Simulation summary

| formula | symmetry | system | functional | remark | formation energy per atom [eV per atom] |
|---|---|---|---|---|---|
| ordered CrAl0.5In0.5Se3 | Cm | ferromagnetically ordered | TM | doubtful: it includes the strain energy of another functional's geometry | -0.61 |
| Ni3Cu2Ga | Cmmm | - | MACE-MPA-0 (machine-learned potential) | - | -0.16 |
| Fe5Nb4Ge | P4/mmm | - | MS-B86bl | doubtful: it includes the strain energy of another functional's geometry | -0.08 |
| TiTa2Sr3O9 | P-3m1 | - | r2SCAN | - | -3.28 |